Simulation summary

formula; space group; case; method; result
Sn2GeSeTe2; P-3m1; [0001]–[1-100] shear strain: +1.2%; PET-OMat-S (machine-learned potential); "total energy per atom referenced to zero strain 0.566 meV atom⁻¹; shear stress τ 0.507 GPa"
Ti7NiSi8; Pm; -0.75% biaxial strain in the (001) plane; PET-OMat-S (machine-learned potential); "total energy per atom referenced to zero strain 1.467 meV atom⁻¹; average in-plane normal stress (+ tensile, − compressive) -2.131 GPa"